[harmonic transition-state theory on r2SCAN+rVV10//rev-vdW-DF2] reaction RuO(EtCp)* → Ru(EtCp)* + O* on Ru(0001) (remark: the same calculation in rev-vdW-DF2 missed its lab check on barriers): 200 °C forward rate constant, log10(k/s⁻¹) = 11.4, 300 °C forward rate constant, log10(k/s⁻¹) = 11.7, 400 °C forward rate constant, log10(k/s⁻¹) = 11.8, log10 of the reverse reaction rate per site in s⁻¹ at unit coverages and 300 °C = 5.0
[harmonic transition-state theory on rev-vdW-DF2] the reaction cyclo[C(CH2CH3)(SiI)CHCHCHCH]* → cyclo[C(CH2CH3)(Si)CHCHCHCH]* + I* on Si-terminated NiSi2(111) (remark: this method missed its lab check on barriers): 200 °C forward rate constant, log10(k/s⁻¹) = 10.7, 300 °C forward rate constant, log10(k/s⁻¹) = 11.0, 400 °C forward rate constant, log10(k/s⁻¹) = 11.2, log10 of the reverse reaction rate per site in s⁻¹ at unit coverages and 300 °C = 11.1
[harmonic transition-state theory on optB88-vdW//rev-vdW-DF2] reaction SiH₃CH₂CHCH₂* → CH₂CHCH₂* + SiH₃* on Si-terminated PtSi(011) (axes b < a < c) (remark: the same calculation in rev-vdW-DF2 missed its lab check on barriers): 200 °C forward rate constant, log10(k/s⁻¹) = 2.3, 300 °C forward rate constant, log10(k/s⁻¹) = 4.2, 400 °C forward rate constant, log10(k/s⁻¹) = 5.6, log10 of the reverse reaction rate per site in s⁻¹ at unit coverages and 300 °C = -0.1, base-10 logarithm of the reactive sticking coefficient at 300 °C = -0.1
[harmonic transition-state theory on optB88-vdW//rev-vdW-DF2] Al(N(CH₃)₂)* → Al* + N(CH₃)₂* on Al/Co-terminated CoAl(110) (remark: the same calculation in rev-vdW-DF2 missed its lab check on barriers): 200 °C forward rate constant, log10(k/s⁻¹) = -1.1, 300 °C forward rate constant, log10(k/s⁻¹) = 1.1, 400 °C forward rate constant, log10(k/s⁻¹) = 2.6, log10 of the reverse reaction rate per site in s⁻¹ at unit coverages and 300 °C = 8.6
[harmonic transition-state theory on optB88-vdW//rev-vdW-DF2] reaction CH₃C(O)O* + O* → CH₂C(O)O* + OH* on the Co(0001) surface (remark: the same calculation in rev-vdW-DF2 missed its lab check on barriers): lg(kf/s⁻¹) at 200 °C, site-normalised, unit coverages = -2.3, lg(kf/s⁻¹) at 300 °C, site-normalised, unit coverages = 0.1, lg(kf/s⁻¹) at 400 °C, site-normalised, unit coverages = 1.8, log10 of the reverse reaction rate per site in s⁻¹ at unit coverages and 300 °C = 8.5
[harmonic transition-state theory on optB88-vdW//rev-vdW-DF2] the reaction Al(N(CH3)2)3* → Al(N(CH3)2)2* + N(CH3)2* on Al/Ir-terminated IrAl(110) (remark: the same calculation in rev-vdW-DF2 missed its lab check on barriers): 200 °C forward rate constant, log10(k/s⁻¹) = 1.8, 300 °C forward rate constant, log10(k/s⁻¹) = 3.6, 400 °C forward rate constant, log10(k/s⁻¹) = 4.9, log10 of the reverse reaction rate per site in s⁻¹ at unit coverages and 300 °C = 4.1, base-10 logarithm of the reactive sticking coefficient at 300 °C = 0.0
[harmonic transition-state theory on r2SCAN+rVV10//rev-vdW-DF2] dissociation of adsorbed Al(CH₃)I into Al(CH₃)* and I* on Al-terminated Al₃Ta(110) (remark: the same calculation in rev-vdW-DF2 missed its lab check on barriers; the saddle has no imaginary mode on a rigid slab): 200 °C forward rate constant, log10(k/s⁻¹) = 9.4, 300 °C forward rate constant, log10(k/s⁻¹) = 9.9, 400 °C forward rate constant, log10(k/s⁻¹) = 10.3, log10 of the reverse reaction rate per site in s⁻¹ at unit coverages and 300 °C = 12.6
[harmonic transition-state theory on RPBE//rev-vdW-DF2] SiH₃OC(CH₃)(CHC(CH₃)(O))_ad → SiH₂OC(CH₃)(CHC(CH₃)(O))_ad + H_ad on RuSi(110) (CsCl prototype, Ru/Si termination) (remark: a lower, chelated state may have been missed; it probably has a faster way to split): 200 °C forward rate constant, log10(k/s⁻¹) = 11.0, 300 °C forward rate constant, log10(k/s⁻¹) = 11.5, 400 °C forward rate constant, log10(k/s⁻¹) = 11.9
[harmonic transition-state theory on optB88-vdW//rev-vdW-DF2] the reaction Rh(Cp)* → Rh(cyclo[CCHCHCHCH])* + H* on Rh(211) (remark: the same calculation in rev-vdW-DF2 missed its lab check on barriers): 200 °C forward rate constant, log10(k/s⁻¹) = 3.7, 300 °C forward rate constant, log10(k/s⁻¹) = 5.4, 400 °C forward rate constant, log10(k/s⁻¹) = 6.7, log10 of the reverse reaction rate per site in s⁻¹ at unit coverages and 300 °C = 6.2
[harmonic transition-state theory on RPBE//rev-vdW-DF2] fragmentation of adsorbed Ir(C₂H₄) into one Ir adatom and adsorbed C₂H₄ on Ir(111) already carrying 3.9 I adatoms per square nanometer, 1.03 nm² cell (remark: DFT didn't follow the whole path): 200 °C forward rate constant, log10(k/s⁻¹) = -3.8, 300 °C forward rate constant, log10(k/s⁻¹) = -1.0, 400 °C forward rate constant, log10(k/s⁻¹) = 0.9, log10 of the reverse reaction rate per site in s⁻¹ at unit coverages and 300 °C = 6.6
[harmonic transition-state theory on optB88-vdW//rev-vdW-DF2] the reaction MoCl4* + Zn* → MoCl3* + ZnCl* on Mo(110) (remark: the same calculation in rev-vdW-DF2 missed its lab check on barriers; only an estimate, as no saddle converged): lg(kf/s⁻¹) at 200 °C, site-normalised, unit coverages = 4.7, lg(kf/s⁻¹) at 300 °C, site-normalised, unit coverages = 6.3, lg(kf/s⁻¹) at 400 °C, site-normalised, unit coverages = 7.4, log10 of the reverse reaction rate per site in s⁻¹ at unit coverages and 300 °C = 13.1
[harmonic transition-state theory on RPBE//rev-vdW-DF2] the reaction C2H6* → C2H5* + H* on Mo/N-terminated β-Mo2N(001) (remark: the reactant is unbound in this method, so this means little): 200 °C forward rate constant, log10(k/s⁻¹) = 3.2, 300 °C forward rate constant, log10(k/s⁻¹) = 4.7, 400 °C forward rate constant, log10(k/s⁻¹) = 5.8
[harmonic transition-state theory on r2SCAN+rVV10//rev-vdW-DF2] reaction NbCp(CO)4* → Nb(CO)4* + (Cp)* on Si-terminated NbSi2(10-12) (remark: the same calculation in rev-vdW-DF2 missed its lab check on barriers; the barrier may be far too high, as the path may not begin at the reactant's lowest pose): 200 °C forward rate constant, log10(k/s⁻¹) = 0.5, 300 °C forward rate constant, log10(k/s⁻¹) = 2.7, 400 °C forward rate constant, log10(k/s⁻¹) = 4.3, base-10 logarithm of the reactive sticking coefficient at 300 °C = -1.9
[harmonic transition-state theory on r2SCAN+rVV10//rev-vdW-DF2] Al–Cl bond cleavage (Al(N(CH₃)₂)2Cl* → Al(N(CH₃)₂)2* + Cl*) on the Al/Sc termination of Al₃Sc(111) (remark: the same calculation in rev-vdW-DF2 missed its lab check on barriers): 200 °C forward rate constant, log10(k/s⁻¹) = 8.3, 300 °C forward rate constant, log10(k/s⁻¹) = 9.3, 400 °C forward rate constant, log10(k/s⁻¹) = 10.0, log10 of the reverse reaction rate per site in s⁻¹ at unit coverages and 300 °C = 8.3, base-10 logarithm of the reactive sticking coefficient at 300 °C = 0.0
[harmonic transition-state theory on rev-vdW-DF2] PH* → H* + P* on Al-terminated RuAl(100) (remark: this method missed its lab check on barriers): 200 °C forward rate constant, log10(k/s⁻¹) = 12.1, 300 °C forward rate constant, log10(k/s⁻¹) = 12.3, 400 °C forward rate constant, log10(k/s⁻¹) = 12.4, log10 of the reverse reaction rate per site in s⁻¹ at unit coverages and 300 °C = 6.1
[harmonic transition-state theory on rev-vdW-DF2] the reaction CH3CHCH* → CH3CCH* + H* on Al-terminated γ-TiAl(110) (remark: this method missed its lab check on barriers; the saddle is mainly another motion than the bond's breaking): 200 °C forward rate constant, log10(k/s⁻¹) = 7.9, 300 °C forward rate constant, log10(k/s⁻¹) = 8.7, 400 °C forward rate constant, log10(k/s⁻¹) = 9.4, log10 of the reverse reaction rate per site in s⁻¹ at unit coverages and 300 °C = 2.3
[harmonic transition-state theory on optB88-vdW//rev-vdW-DF2] CH₃C(N)(O)N* → CH₃C(O)N* + N* on Cu(111) (remark: the same calculation in rev-vdW-DF2 missed its lab check on barriers): 200 °C forward rate constant, log10(k/s⁻¹) = 11.6, 300 °C forward rate constant, log10(k/s⁻¹) = 11.9, 400 °C forward rate constant, log10(k/s⁻¹) = 12.1, log10 of the reverse reaction rate per site in s⁻¹ at unit coverages and 300 °C = 0.2
[harmonic transition-state theory on optB88-vdW//rev-vdW-DF2] the reaction SiH2N(CH3)2* → SiHN(CH3)2* + H* on Si-terminated TaSi2(10-12) (remark: the same calculation in rev-vdW-DF2 missed its lab check on barriers): 200 °C forward rate constant, log10(k/s⁻¹) = 8.0, 300 °C forward rate constant, log10(k/s⁻¹) = 8.9, 400 °C forward rate constant, log10(k/s⁻¹) = 9.5, log10 of the reverse reaction rate per site in s⁻¹ at unit coverages and 300 °C = 9.5
[harmonic transition-state theory on rev-vdW-DF2] Ti(NH₃)Br₂* dissociation into TiBr₂* and NH₃* on the N/Ti-terminated TiN(100) surface (remark: this method missed its lab check on barriers): 200 °C forward rate constant, log10(k/s⁻¹) = 10.3, 300 °C forward rate constant, log10(k/s⁻¹) = 10.7, 400 °C forward rate constant, log10(k/s⁻¹) = 10.9, log10 of the reverse reaction rate per site in s⁻¹ at unit coverages and 300 °C = 10.7
[harmonic transition-state theory on rev-vdW-DF2] formation of SiH₃SiH₂* and HF* from Si₂H₆* and F* on the Si-terminated (011) facet of IrSi (unit cell with b < a < c) (remark: this method missed its lab check on barriers; the path may rise further; only an estimate, as no saddle converged): lg(kf/s⁻¹) at 200 °C, site-normalised, unit coverages = 8.5, lg(kf/s⁻¹) at 300 °C, site-normalised, unit coverages = 9.1, lg(kf/s⁻¹) at 400 °C, site-normalised, unit coverages = 9.6
[harmonic transition-state theory on optB88-vdW//rev-vdW-DF2] bond scission in adsorbed SiCl₄ yielding SiCl₃* + Cl* on the Ni/Si termination of NiSi(010) (Miller indices for b < a < c) (remark: the same calculation in rev-vdW-DF2 missed its lab check on barriers): 200 °C forward rate constant, log10(k/s⁻¹) = 7.0, 300 °C forward rate constant, log10(k/s⁻¹) = 7.9, 400 °C forward rate constant, log10(k/s⁻¹) = 8.6, log10 of the reverse reaction rate per site in s⁻¹ at unit coverages and 300 °C = -2.7, base-10 logarithm of the reactive sticking coefficient at 300 °C = -3.7
[harmonic transition-state theory on optB88-vdW//rev-vdW-DF2] reaction Ti(N(CH3)2)2* → Ti(CH3NCH2)(N(CH3)2)* + H* on Si-terminated C49-TiSi2(021) (axes a < c < b) (remark: the same calculation in rev-vdW-DF2 missed its lab check on barriers; the barrier may be too low, as DFT didn't follow the whole path): 200 °C forward rate constant, log10(k/s⁻¹) = 3.1, 300 °C forward rate constant, log10(k/s⁻¹) = 4.6, 400 °C forward rate constant, log10(k/s⁻¹) = 5.7, log10 of the reverse reaction rate per site in s⁻¹ at unit coverages and 300 °C = 4.4
[harmonic transition-state theory on r2SCAN+rVV10//rev-vdW-DF2] reaction Ta((CH3)3CNH)(NH)* + H* → Ta(NH)* + (CH3)3CNH2* on N-terminated ε-TaN(10-11) (remark: the same calculation in rev-vdW-DF2 missed its lab check on barriers; the saddle is only one stage's, and another may be higher; DFT didn't follow the whole path): lg(kf/s⁻¹) at 200 °C, site-normalised, unit coverages = -19.1, lg(kf/s⁻¹) at 300 °C, site-normalised, unit coverages = -13.3, lg(kf/s⁻¹) at 400 °C, site-normalised, unit coverages = -9.2, log10 of the reverse reaction rate per site in s⁻¹ at unit coverages and 300 °C = -1.8
[harmonic transition-state theory on RPBE//rev-vdW-DF2] the reaction SiCl3I* → SiCl3* + I* on Si-terminated TiSi(210) (axes b < c < a): 200 °C forward rate constant, log10(k/s⁻¹) = 8.6, 300 °C forward rate constant, log10(k/s⁻¹) = 9.3, 400 °C forward rate constant, log10(k/s⁻¹) = 9.8, log10 of the reverse reaction rate per site in s⁻¹ at unit coverages and 300 °C = -0.2, base-10 logarithm of the reactive sticking coefficient at 300 °C = -7.9